Computed values

Task: estimate the rev-vdW-DF2 result for dissociation of adsorbed CH2CH into C2H2* and H* on Al-terminated Al3Ta(110) (remark: not checked against measurements).
Answer: reaction energy E_rxn, non-interacting separate adsorbates 0.57 eV

Q: What does optB88-vdW//rev-vdW-DF2 give for the CH3C(O)2CHC(C)O* + O* → CH3C(O)2CC(C)O* + OH* step on the (110) surface of Mo (remark: not checked against measurements)?
A: The reaction energy E_rxn, non-interacting separate adsorbates is 1.41 eV.

Task: estimate the rev-vdW-DF2 result for the reaction CH3C(CH)OH* → CH3C(CH)O* + H* on Cu(111) (remark: not checked against measurements).
Answer: reaction energy E_rxn, non-interacting separate adsorbates -0.12 eV

Task: estimate the rev-vdW-DF2 result for the reaction RuOF* → RuO* + F* on Ru(0001) precovered with 13.8 Zn per nm² (1.02 nm² cell) (remark: this method puts whole depositions too far uphill; the surface itself rearranges).
Answer: reaction energy E_rxn, non-interacting separate adsorbates -0.54 eV

Q: What does RPBE//rev-vdW-DF2 give for the reaction CH2CHCH* → CHCHCH* + H* on Si-terminated tetragonal MoSi2(112) (remark: not checked against measurements)?
A: The reaction energy E_rxn, non-interacting separate adsorbates is 0.27 eV.

Q: What does RPBE//rev-vdW-DF2 give for CCHCO(a) → CHC(a) + CO(a) on the rhodium (211) surface (remark: not checked against measurements)?
A: The reaction energy E_rxn, non-interacting separate adsorbates is -1.09 eV.

Q: What does r²SCAN+rVV10//rev-vdW-DF2 give for CoCl2* + SiCl3* -> CoCl* + SiCl4* on Si-terminated CoSi2 (111) (remark: this method puts whole depositions too far uphill)?
A: The reaction energy E_rxn, non-interacting separate adsorbates is 0.96 eV.

Q: What does RPBE//r²SCAN+rVV10 give for the ligand transfer F* + AlCl(CH3)2 → CH3* + AlFCl(CH3), which hands CH3 to a top Hf atom (originally bonded to 5 F and 3 O; already with 1 CH3 in place of as many F) on fluorinated monoclinic HfO2(-111), with 18.3 F per nm² (1.31 nm² cell) (remark: not checked against measurements; a surface atom is also pulled from its site; the starting surface has a lower form; the surface is metastable, as it has a lower form)?
A: The reaction energy before product desorption, relative to the separated reactants is -1.01 eV.

Task: estimate the r²SCAN+rVV10//rev-vdW-DF2 result for the reaction Ir(cyclo[C(CHCH3)CHCHCHCH])* → Ir* + cyclo[C(CHCH3)CHCHCHCH]* on Ir(111) precovered with 5.8 O per nm² (slab cell with a surface area of 1.03 nm²) (remark: this method puts whole depositions too far uphill).
Answer: reaction energy E_rxn, non-interacting separate adsorbates -0.32 eV

Q: What does r²SCAN+rVV10 give for the reaction Si-H + HBr → Si-Br + H2 of one molecule with one Si-H bond in hydrogenated a-SiCN containing 39 atom % H (Si36N22C28H54 supercell) (one typical 1.49 Å Si–H bond, bonded neighbours: 2 H and 2 C for the target Si, 1 Si for the outgoing H) (remark: this method missed its lab check on reaction energies; the glass is a bond-switching model)?
A: The energy change on reaction (starting from the free gas and the empty glass, by-product lost to the gas phase, negative if energetically favoured) is -0.84 eV.

Task: estimate the rev-vdW-DF2 result for the reaction Al(CH3CH(CH2)CH3)3* + Ni(tmeda)Cl2* → Al(CH3CH(CH2)CH3)3Cl* + Ni(tmeda)Cl* on Al/Ni-terminated NiAl(110) (tmeda: tetramethylethylenediamine) (remark: this method puts whole depositions too far uphill).
Answer: reaction energy E_rxn, non-interacting separate adsorbates -0.91 eV

Task: estimate the RPBE//rev-vdW-DF2 result for Ti(CH3C(CH2)CH3)Cl3* → TiCl3* + CH3C(CH2)CH3* on the Al-terminated Al3Ti(110) surface (remark: this method puts whole depositions too far uphill).
Answer: reaction energy E_rxn, non-interacting separate adsorbates -0.29 eV

Q: What does rev-vdW-DF2//r²SCAN+rVV10 give for the reaction Ru(tmm)(CO)3 → Ru(tmm)(CO)2* + CO (Ru(tmm)(CO)3 = tricarbonyl(trimethylenemethane)ruthenium) at a full inhibitor layer of butylamine (bound by BuNH2 → C4H11N*; 1.7 per nm²), less one molecule per cell, on amorphous Si3N4 surface with 4.3 NH2 nm⁻² and 4.3 NH nm⁻² (in-plane cell area 1.16 nm²) (remark: not checked against measurements; its edge-sharing tetrahedra may be unusually reactive; one patch of a glass that a learned potential made; other bonds change too; the slab has a lower form)?
A: The energy of the adsorbed products relative to the separated reactants is 0.26 eV and the ΔE, separated reactants → separated products is 0.48 eV.

Task: estimate the rev-vdW-DF2//r²SCAN+rVV10 result for the reaction H* + H* → H2(g) (recombinative desorption) with one atom from each of two neighbouring top atoms that aren't dimerised (GeH-H and GeH-H) on H-covered Si(001)-2×1, with its top two layers of Ge (in-plane supercell area 2.36 nm²) (remark: not checked against measurements).
Answer: E_rxn to fully separated products -0.13 eV, reaction energy with products still adsorbed -0.17 eV and energy required to desorb the gaseous product 0.04 eV

Q: What does RPBE//rev-vdW-DF2 give for the reaction CH3CH(CH)NC(CH3)O* → CH3CH(C)NC(CH3)O* + H* on Co(0001) (remark: not checked against measurements)?
A: The reaction energy E_rxn, non-interacting separate adsorbates is -0.10 eV.

Q: What does optB88-vdW//r²SCAN+rVV10 give for the reaction [C2H3O2]* + CoCp2 → C5H5* + [C2H3O2]Co(C5H5) (CoCp2 = bis(cyclopentadienyl)cobalt) at a full inhibitor layer of acetic acid (bound by AcOH + OH* → C2H3O2* + H2O; 3.4 per nm²) on amorphous SiO2 with 4.1 OH per nm² (1.45 nm² cell) (remark: not checked against measurements; one patch of a glass that a learned potential made; the slab has a lower form)?
A: The energy of the adsorbed products relative to the separated reactants is 0.54 eV and the ΔE, separated reactants → separated products is 1.21 eV.